Calculated properties

Mg2CdZn2Te5 (Imm2) was studied in DFT (r2SCAN), where its average volume per atom equals 32 Å³ per atom.
Within PET-OMat-S (machine-learned potential), the neutral Li interstitial (Li_i) in ScYSi2O7 (C2) (pure-element reservoirs, 33-atom supercell) is found to have a ΔE_f of -0.1 eV.
The (0001) surface of hcp Ni (P63/mmc) (8.0 Å film) was studied in DFT (LDA), where its work function equals 5.5 eV. Measurements on Ni (Fm-3m) find a work function of 5.04 eV.
Within DFT (r2SCAN), a C substitutional on B (CB) (7-fold site) in orthorhombic iron tetraboride (3.12% C-doped) is found to have a lattice parameter a of 4.550 Å, a b-axis length of 5.242 Å, a cell length c of 2.980 Å, a ⟨d⟩ from the doped site to its 7 NNs of 1.901 Å and a volume change per atom of -0.141 %.
Within DFT (PBEsol), the (110) surface of IrNiSi2 (Pmm2) (6.7 Å film) is found to have a work function of 4.9 eV.
Within DFT (PBEsol), B3 aluminium antimonide is found to have a lattice parameter a of 6.168 Å. As measured, AlSb (F-43m) has a = 6.138 Å (zincblende, 300 K).
A neutral O vacancy in Si2N2O (Cmc21) (30-atom cell, from the pure elements) was studied in r²SCAN+D4 (remark: doubtful: it includes the strain energy of another functional's geometry), where its ΔE_f equals 6.3 eV.
Within DFT (LDA), a (11-20)-oriented surface of ordered AlP0.8As0.2 (R3m) (film thickness 5.8 Å) is found to have a CBM depth below vacuum of 5.4 eV.